Formula	Symmetry	System	Method	Remark	Result
Fe5Ge	No. 164	(11-20) facet, t_film = 8.0 Å	SOGGA	-	net magnetization 1.87 μB per atom
Cu5AlP	No. 123	neutral Al vacancy defect, 28-atom supercell	OFR2	-	density of states within about 0.4 eV of the Fermi energy 0.317 states/eV per atom
orthorhombic AgInSe2	-	(010) facet, t_film = 4.3 Å	GGA-PBEsol	-	electron affinity 3.94 eV
MoSiGe	No. 153	-	vdW-DF3-opt1	-	formation enthalpy -0.26 eV per atom
AlPSSe3	No. 1	-	HSE06	-	theoretical widest DOS gap near the Fermi level E_F 2.567 eV; theoretical E_LUMO − E_HOMO 2.567 eV
Ca6Al2O	No. 12	N replacing O, 1/4 substitution	GGA-PBEsol	-	substitution energy E_sub 3.23 eV
Hf3AlN	No. 63	-	AM05	-	density of states within about 0.4 eV of the Fermi energy 0.510 states/eV per atom
SrAu2AlSn	No. 129	-	SOGGA11	doubtful	density of states within about 0.4 eV of the Fermi energy 0.411 states/eV per atom
BaCaGeS4	No. 11	N replacing S (site 1 of 3), 1/16 substitution	HSE06	-	theoretical widest DOS gap near the Fermi level E_F 1.980 eV; theoretical E_LUMO − E_HOMO 1.980 eV; total spin moment per cell 1 Bohr magnetons; largest local magnetic moment (spin contribution) 0.647 Bohr magnetons
Pb6S4SeTe	Cm	Br substituting for S (site 4 of 4), 1 in 12	mBEEF	doubtful: it includes the strain energy of another functional's geometry	substitution energy E_sub 0.03 eV
RaHN	No. 107	-	HSE06	-	theoretical widest DOS gap near the Fermi level E_F 1.892 eV; theoretical E_LUMO − E_HOMO 1.892 eV
RuPS	No. 14	Te replacing S, 1/12 substitution	r²SCAN+rVV10	-	substitution energy E_sub 1.89 eV